Computed values

formula & case & theory & remark & lowest principal static permittivity & middle principal static permittivity & highest principal static permittivity \\
\hline
perovskite-type GdScO3 & (001) film at +1% biaxial strain, space group P21/m, pseudocubic axes a ≤ b, single domain at 0 K and fixed strain & r2SCAN+rVV10 with PBEsol's Born charges and ε∞ & not checked against measurements & 21.5 & 25.9 & 28.9 \\
Y/Ta-substituted SrTiO3 in the perovskite structure (1 Ti-site Y and 1 Ti-site Ta per 8 f.u.) & lowest arrangement found, stress-free, space group P1, pseudocubic axes a ≤ b ≤ c, single domain at 0 K and fixed strain & r2SCAN+rVV10 with PBEsol's Born charges and ε∞ & this method missed its lab check; the cell is polar, so this may be a frozen ferroelectric's response; omits the quantum motion that keeps real SrTiO3 non-polar & 39.3 & 79.6 & 84.6 \\
rock-salt MgO with 4 Be for Mg in 16 formula units & one quasi-random cell, (001) film clamped to the lattice of VN, space group P1, pseudocubic axes a ≤ b, single domain at 0 K and fixed strain & PBEsol & the same calculation in r2SCAN+rVV10 missed its lab check; r2SCAN+rVV10 misses the rise in permittivity seen in real (Be,Mg)O films & 8.16 & 9.94 & 14.3 \\
rutile TiO2 with 1 Nd for Ti and 1 F for O in 8 formula units & lowest arrangement found, stress-free, space group P1, the ideal rutile cell's axes a ≤ b, single domain at 0 K and fixed strain & r2SCAN+rVV10 with PBEsol's Born charges and ε∞ & this method missed its lab check; the rutile cell is partly reconstructed; the cell is polar, so this may be a frozen ferroelectric's response; undoped rutile TiO2 comes out much too soft & 14.6 & 48.7 & 53.7 \\
rutile TiO2 with 1 Bi for Ti and 1 interstitial H in 8 formula units & lowest arrangement found, stress-free, space group P1, the ideal rutile cell's axes a ≤ b, single domain at 0 K and fixed strain & r2SCAN+rVV10 with PBEsol's Born charges and ε∞ & this method missed its lab check; the cell is polar, so this may be a frozen ferroelectric's response; undoped rutile TiO2 comes out much too soft & 28.9 & 68.3 & 81.1 \\
rock-salt MgO supercell with 1 of its 16 Mg atoms replaced by Be & (111) film clamped to the lattice of VN, space group Cm, pseudocubic axes a ≤ b ≤ c, single domain at 0 K and fixed strain & PBEsol & the same calculation in r2SCAN+rVV10 missed its lab check; r2SCAN+rVV10 misses the rise in permittivity seen in real (Be,Mg)O films & 9.25 & 9.40 & 10.5 \\
anatase TiO2 with 3 Zr for Ti in 8 formula units & one quasi-random cell, stress-free, space group P2, the ideal anatase cell's axes a ≤ b, single domain at 0 K and fixed strain & r2SCAN+rVV10 with PBEsol's Born charges and ε∞ & this method missed its lab check; a very soft mode makes the permittivity uncertain along one axis; the cell is polar, so this may be a frozen ferroelectric's response & 22.9 & 69.7 & 171 \\
rutile TiO2 with 1 Y for Ti and 1 Ta for Ti in 16 formula units & lowest arrangement found, stress-free, space group Cm, the ideal rutile cell's axes a ≤ b, single domain at 0 K and fixed strain & LDA & the same calculation in r2SCAN+rVV10 missed its lab check; the rutile cell can't hold a distortion that may lower it; a very soft mode makes the permittivity uncertain along one axis; functionals disagree on how polar it is; the cell is polar, so this may be a frozen ferroelectric's response; undoped rutile TiO2 comes out much too soft & 215 & 640 & 1170 \\